First-principles data

At the r2SCAN+rVV10 level, Br1 Cl1 Hg1 (Cmc21) shows a volume of 29.5 Å^3/atom. At the r2SCAN+rVV10 level, Cs2Sb2B2O7 (P-3m1) shows a ΔEf of -2.06 eV per atom. At the PBEsol with the coupling to phonons level, Li1 P4 Zr3 (Pm-3m) shows a Sommerfeld coefficient of 8.57 mJ/(mol K²). At the HSE06+D3 level, zirconium(IV) chloride (P2/c) shows a magnetization M of 0.00 Bohr magnetons per atom. At the r2SCAN+rVV10 level, Mn1 Rb1 S2 (C2/c) shows a ΔEf of -1.15 eV per atom. According to r2SCAN with spin-orbit coupling, At1 Bi2 I1 S2 (Pmm2) has a r²SCAN spin-splitting energy ΔE at the VBM of 348 meV, a r2SCAN spin splitting at the conduction band minimum of 84 meV and a ΔE_valley (VBM, r2SCAN) of 348 meV. According to scattering in proportion to the density of states in r2SCAN with spin-orbit coupling, Hg4Te3Se (P-43m) (temperature: 300, doping: 20) has a Seebeck coefficient at 300 K and an electron concentration of 10²⁰ cm⁻³ with a scattering rate proportional to the density of states of 0 μV K⁻¹ and a Seebeck coefficient α at 300 K for 10²⁰ cm⁻³ hole doping with relaxation time τ ∝ 1/DOS of 45 μV K⁻¹. According to r2SCAN+rVV10 with independent particles and HSE06's gap, where absorption reaches 1 per μm, Rb4ZnO3 (P-1) (remark: by direct transitions alone, 0.09 eV above the indirect gap) has a photon energy at which the absorption coefficient reaches 1 μm⁻¹ of 3.10 eV. According to rev-vdW-DF2, Br4 Hg1 Pb1 (C2/m) has a calculated density of 6.16 g/cc and a decomposition energy (negative if stable) of 35 meV/atom. According to r²SCAN, cesium hexachlorohafnate (P-3m1) has a r2SCAN high-frequency relative permittivity of 2.85. According to DD-r2SCANH with spin-orbit coupling, Ag1 Cs1 Mo1 S4 (I-4) has a calculated Eg of 2.78 eV. According to Boltzmann equation in PET-OMAD, on a structure that the potential relaxed and DFT didn't, F2 N3 P2 Tl1 (Fdd2) (temperature: 300) has an orientationally averaged κph at T = 300 K from the BTE with MLIP force constants of 1.75 W m⁻¹ K⁻¹, a largest principal value of the lattice thermal conductivity tensor at 300 K (machine learning interatomic potential, phonon BTE) of 2.10 W m⁻¹ K⁻¹, a lattice contribution to the thermal conductivity at 300 K, minimized over direction (Boltzmann equation, ML interatomic potential) of 1.45 W m⁻¹ K⁻¹, a ratio of largest to smallest principal lattice thermal conductivity at 300 K from the phonon Boltzmann equation with a machine-learnt potential of 1.44, a MLIP-BTE average κ_lat at 300 K with no isotope scattering of 1.75 W m⁻¹ K⁻¹ and a phonon ⟨Γ/ω⟩ at 300 K (MLIP, BTE) of 3.7 %.